trigonal Ba3Fe2MnO8 (P-3m1)
functional: r²SCAN+U
electrons per atom (filled shells, Ba 5p): 5.9
band centre from the valence band top (filled shells, Ba 5p): -10.99 eV
electrons per atom (filled shells, Mn 3d): 4.8
band centre from the valence band top (filled shells, Mn 3d): -4.08 eV
electrons per atom (filled shells, Fe 3d): 5.8
band centre from the valence band top (filled shells, Fe 3d): -5.05 eV

tetragonal GaGe2NiSr (I-4m2)
functional: r2SCAN
electrons per atom (filled shells, Ni 3d): 9.0
band centre from the Fermi level (filled shells, Ni 3d): -1.66 eV
electrons per atom (filled shells, Ga 4s): 1.0
band centre from the Fermi level (filled shells, Ga 4s): -7.84 eV
electrons per atom (filled shells, Ga 4p): 2.3
band centre from the Fermi level (filled shells, Ga 4p): -4.72 eV

orthorhombic Ba3Te7Th (Imm2)
functional: r²SCAN+rVV10
electrons per atom (filled shells, Ba 5p): 6.0
band centre from the valence band top (filled shells, Ba 5p): -12.99 eV
electrons per atom (filled shells, Th 6d): 2.5
electrons per atom (filled shells, Th 5f): 0.6
band centre from the valence band top (filled shells, Th 5f): -1.02 eV
electrons per atom (filled shells, Te 5s): 1.8

orthorhombic La2LiMnSe5 (Cmc2_1)
functional: r2SCAN
electrons per atom (filled shells, La 5d): 1.8
electrons per atom (filled shells, La 4f): 0.2
band centre from the valence band top (filled shells, La 4f): -1.57 eV
electrons per atom (filled shells, Mn 3d): 5.3
band centre from the valence band top (filled shells, Mn 3d): -3.04 eV
electrons per atom (filled shells, Se 4p): 4.7

monoclinic CoFS (P2/m)
functional: r2SCAN
electrons per atom (filled shells, Co 3d): 7.4
band centre from the valence band top (filled shells, Co 3d): -1.89 eV
electrons per atom (filled shells, S 3p): 4.2
band centre from the valence band top (filled shells, S 3p): -4.28 eV
electrons per atom (filled shells, F 2p): 5.7
band centre from the valence band top (filled shells, F 2p): -5.30 eV

tetragonal BIn2Ir4Mg2 (I4/mmm)
functional: r2SCAN
electrons per atom (filled shells, Ir 5d): 8.2
band centre from the Fermi level (filled shells, Ir 5d): -2.78 eV
electrons per atom (filled shells, In 5s): 1.2
band centre from the Fermi level (filled shells, In 5s): -6.83 eV
electrons per atom (filled shells, In 5p): 2.4
band centre from the Fermi level (filled shells, In 5p): -3.86 eV

cubic NpAs (neptunium arsenide) (Fm-3m)
functional: r2SCAN
electrons per atom (filled shells, Np 6d): 2.2
electrons per atom (filled shells, Np 5f): 4.1
band centre from the Fermi level (filled shells, Np 5f): -0.94 eV
electrons per atom (filled shells, As 4s): 1.4
band centre from the Fermi level (filled shells, As 4s): -10.50 eV
electrons per atom (filled shells, As 4p): 3.6

Fe2HBr8 (C2/m)
functional: r²SCAN+U+rVV10
electrons per atom (filled shells, Fe 3d): 6.0
band centre from the valence band top (filled shells, Fe 3d): -5.41 eV
electrons per atom (filled shells, H 1s): 0.6
band centre from the valence band top (filled shells, H 1s): -5.30 eV
electrons per atom (filled shells, Br 4p): 5.3
band centre from the valence band top (filled shells, Br 4p): -1.59 eV

B20 manganese monogermanide
functional: r2SCAN
electrons per atom (filled shells, Mn 3d): 5.8
band centre from the Fermi level (filled shells, Mn 3d): -2.63 eV
electrons per atom (filled shells, Ge 4s): 1.5
band centre from the Fermi level (filled shells, Ge 4s): -8.99 eV
electrons per atom (filled shells, Ge 4p): 3.0
band centre from the Fermi level (filled shells, Ge 4p): -4.04 eV

CuCo3(PO4)4 (Pm)
functional: r²SCAN+U
electrons per atom (filled shells, Cu 3d): 9.1
band centre from the valence band top (filled shells, Cu 3d): -3.76 eV
electrons per atom (filled shells, Co 3d): 6.8
band centre from the valence band top (filled shells, Co 3d): -4.26 eV
electrons per atom (filled shells, P 3p): 1.0
band centre from the valence band top (filled shells, P 3p): -5.22 eV

Li6NICl2 (C2/m)
functional: r2SCAN
electrons per atom (filled shells, N 2p): 5.0
band centre from the valence band top (filled shells, N 2p): -0.25 eV
electrons per atom (filled shells, I 5p): 5.6
band centre from the valence band top (filled shells, I 5p): -2.62 eV
electrons per atom (filled shells, Cl 3p): 5.7
band centre from the valence band top (filled shells, Cl 3p): -4.18 eV

orthorhombic CdF8GeNa2 (Cmmm)
functional: r2SCAN
electrons per atom (filled shells, Cd 4d): 9.9
band centre from the valence band top (filled shells, Cd 4d): -5.15 eV
electrons per atom (filled shells, Ge 4s): 0.5
band centre from the valence band top (filled shells, Ge 4s): -7.52 eV
electrons per atom (filled shells, Ge 4p): 0.7
band centre from the valence band top (filled shells, Ge 4p): -4.71 eV

orthorhombic SbTa2V (Ama2)
functional: r2SCAN
electrons per atom (filled shells, Sb 5p): 3.5
band centre from the Fermi level (filled shells, Sb 5p): -4.64 eV

triclinic Al2Ga5Zn2 (P-1)
functional: r2SCAN
electrons per atom (filled shells, Al 3p): 2.2
band centre from the Fermi level (filled shells, Al 3p): -4.61 eV

Co5Al2SiB2 (P4/mbm)
functional: r2SCAN
electrons per atom (filled shells, B 2p): 2.7
band centre from the Fermi level (filled shells, B 2p): -5.22 eV

Ba2MgZn7 (P-4m2)
functional: r2SCAN
electrons per atom (filled shells, Ba 5p): 6.0
band centre from the Fermi level (filled shells, Ba 5p): -13.62 eV
electrons per atom (filled shells, Zn 3d): 10
band centre from the Fermi level (filled shells, Zn 3d): -7.32 eV

monoclinic CeK2S3 (C2/m)
functional: r²SCAN+rVV10
electrons per atom (filled shells, K 3p): 6.0
band centre from the valence band top (filled shells, K 3p): -12.29 eV
electrons per atom (filled shells, Ce 5d): 2.1
electrons per atom (filled shells, Ce 4f): 1.0
band centre from the valence band top (filled shells, Ce 4f): -0.35 eV
electrons per atom (filled shells, S 3p): 4.8

orthorhombic ordered Sr0.5Ca0.5Mg2Pt (Amm2)
functional: r2SCAN
electrons per atom (filled shells, Pt 5d): 9.6
band centre from the Fermi level (filled shells, Pt 5d): -3.25 eV

monoclinic AsFInNaO4 (C2/c)
functional: r2SCAN
electrons per atom (filled shells, As 4p): 1.2
band centre from the valence band top (filled shells, As 4p): -4.13 eV
electrons per atom (filled shells, O 2p): 5.0
band centre from the valence band top (filled shells, O 2p): -1.82 eV
electrons per atom (filled shells, F 2p): 5.6
band centre from the valence band top (filled shells, F 2p): -3.42 eV

cubic La4PdZn (F-43m)
functional: r2SCAN
electrons per atom (filled shells, La 5d): 2.3
band centre from the Fermi level (filled shells, La 5d): -1.32 eV
electrons per atom (filled shells, La 4f): 0.1
band centre from the Fermi level (filled shells, La 4f): -1.33 eV
electrons per atom (filled shells, Pd 4d): 9.1
band centre from the Fermi level (filled shells, Pd 4d): -3.76 eV

trigonal As2CoNi (P-3m1)
functional: r2SCAN
electrons per atom (filled shells, As 4p): 3.6
band centre from the Fermi level (filled shells, As 4p): -4.45 eV

orthorhombic AuHfNZr (Cmcm)
functional: r2SCAN
electrons per atom (filled shells, Hf 5d): 2.8
band centre from the Fermi level (filled shells, Hf 5d): -3.01 eV
electrons per atom (filled shells, Zr 4d): 2.8
band centre from the Fermi level (filled shells, Zr 4d): -2.96 eV
electrons per atom (filled shells, Au 5d): 9.5
band centre from the Fermi level (filled shells, Au 5d): -5.10 eV

MnSn2S3 (Pnma)
functional: r²SCAN+rVV10
electrons per atom (filled shells, Mn 3d): 5.3
band centre from the valence band top (filled shells, Mn 3d): -3.16 eV
electrons per atom (filled shells, Sn 5s): 1.9
band centre from the valence band top (filled shells, Sn 5s): -5.99 eV
electrons per atom (filled shells, Sn 5p): 1.7
electrons per atom (filled shells, S 3p): 4.8

monoclinic H2NO5Pr (P2_1)
functional: r²SCAN+rVV10
electrons per atom (filled shells, O 2p): 4.6
band centre from the valence band top (filled shells, O 2p): -2.43 eV

orthorhombic Au3Ba2Sb (Fmmm)
functional: r2SCAN
electrons per atom (filled shells, Sb 5p): 4.4
band centre from the Fermi level (filled shells, Sb 5p): -2.44 eV

YAg2Ga2 (P4/nmm)
functional: r2SCAN
electrons per atom (filled shells, Y 4d): 2.0
band centre from the Fermi level (filled shells, Y 4d): -2.08 eV
electrons per atom (filled shells, Ag 4d): 9.7
band centre from the Fermi level (filled shells, Ag 4d): -5.45 eV
electrons per atom (filled shells, Ga 4s): 1.3
band centre from the Fermi level (filled shells, Ga 4s): -6.61 eV

Y3AuGe3 (C2/m)
functional: r2SCAN
electrons per atom (filled shells, Ge 4p): 3.0
band centre from the Fermi level (filled shells, Ge 4p): -3.03 eV

monoclinic Ge2In3Sr2 (C2/m)
functional: r2SCAN
electrons per atom (filled shells, Ge 4p): 3.2
band centre from the Fermi level (filled shells, Ge 4p): -2.40 eV

orthorhombic GeMgYb (Pnma)
functional: r2SCAN
electrons per atom (filled shells, Ge 4p): 3.7
band centre from the Fermi level (filled shells, Ge 4p): -2.44 eV

CsBaHg4 (P6/mmm)
functional: r2SCAN
electrons per atom (filled shells, Cs 5p): 6.0
band centre from the Fermi level (filled shells, Cs 5p): -10.18 eV
electrons per atom (filled shells, Ba 5p): 6.0
band centre from the Fermi level (filled shells, Ba 5p): -14.41 eV
electrons per atom (filled shells, Hg 5d): 10
band centre from the Fermi level (filled shells, Hg 5d): -7.59 eV

tetragonal CsK2Se4V (I-42m)
functional: r²SCAN+rVV10
electrons per atom (filled shells, Cs 5p): 6.0
band centre from the valence band top (filled shells, Cs 5p): -7.90 eV
electrons per atom (filled shells, K 3p): 6.0
band centre from the valence band top (filled shells, K 3p): -13.35 eV
electrons per atom (filled shells, V 3d): 3.7
band centre from the valence band top (filled shells, V 3d): -1.87 eV

rhombohedral LiNa3O8Pb3 (R-3m)
functional: r2SCAN
electrons per atom (filled shells, Pb 6s): 1.0
band centre from the valence band top (filled shells, Pb 6s): -6.73 eV
electrons per atom (filled shells, Pb 6p): 0.9
band centre from the valence band top (filled shells, Pb 6p): -3.08 eV
electrons per atom (filled shells, O 2p): 5.0
band centre from the valence band top (filled shells, O 2p): -1.63 eV